{"formula": "Al3La2Zn5", "sg": "#115", "xc": "optB88-vdW", "computed band gap [eV]": 0.00}